DFT results

Within PBEsol, Fe6Co in R-3m (at 3 GPa) is found to have an average DOS within approximately ±0.2 eV of the Fermi level of 0.852 states/eV per atom, a spin polarization around the Fermi energy of 34.48 %, a largest atomic spin magnetic moment of 2.415 μ_B, a magnetocrystalline anisotropy energy (positive for an easy axis) of 0.004 meV per atom, a magnetocrystalline anisotropy energy density (positive for an easy axis) of 0.052 MJ/m³ and an orbital moment m_orb of the most strongly magnetic element of 0.046 μ_B.
Within LAK, Al₃Cu₄Ni₂Pt in No. 156 is found to have an average DOS within approximately ±0.2 eV of the Fermi level of 0.373 states/eV per atom.
Cs2NaZnF6 in Fm-3m (-0.5% biaxial strain in the (111) plane) was studied in r2SCAN (remark: doubtful: the average over energy may be far from the value at the Fermi level itself, and can even change the other way), where its average DOS within approximately ±0.2 eV of the Fermi level equals 0.907 states/eV per atom.
Within PBEsol+SOC, Al₂MnV in No. 123 is found to have an average DOS within approximately ±0.2 eV of the Fermi level of 0.716 states/eV per atom, a largest atomic spin magnetic moment of 2.255 μ_B and a highest atom-resolved orbital moment mL in absolute value of 0.024 μ_B.
TaS₂ (tantalum disulfide) in No. 166 (under uniaxial strain of -2% in the [11-20] direction) was studied in BEEF-vdW, where its average DOS within approximately ±0.2 eV of the Fermi level equals 0.512 states/eV per atom, its average electron speed at the Fermi level equals 5.077 10⁵ m/s, its strain energy per atom equals 3.906 meV per atom and its uniaxial stress (+ tensile, − compressive) equals -2.940 GPa.
Within r²SCAN+rVV10, GeNiS₃ in No. 162 (in the SnGeS₃ lattice) (remark: doubtful) is found to have an average DOS within approximately ±0.2 eV of the Fermi level of 0.798 states/eV per atom.
C₅TiV₄ in No. 166 (under biaxial strain of -2% in the (0001) plane) was studied in PBEsol, where its average DOS within approximately ±0.2 eV of the Fermi level equals 0.421 states/eV per atom, its strain energy per atom equals 15.14 meV per atom and its average in-plane normal stress (+ tensile, − compressive) equals -14.06 GPa.
BaBi₂Sn in No. 63 (under biaxial strain of +2% in the (100) plane) was studied in LDA, where its average DOS within approximately ±0.2 eV of the Fermi level equals 0.467 states/eV per atom.